According to transition-state theory on rev-vdW-DF2//r2SCAN+rVV10, tricarbonyl(2,3-dimethylbutadiene)ruthenium adsorbed on a full inhibitor layer of acetic acid (bound by AcOH + OH* → C2H3O2* + H2O; 3.4 per nm²) on amorphous SiO2 with 4.1×10¹⁴ OH/cm² (in-plane cell area 1.45 nm²) (remark: not checked against measurements; one patch of a glass that a learned potential made; the slab has a lower form; with estimated vibrations) has a log10 of the rate constant of molecular desorption in s⁻¹ (150 °C) of 12.2.